At the r2SCAN meta-GGA level, monoclinic Sb2(SO4)3 [P21/c] shows a me* of 2.10 m_e.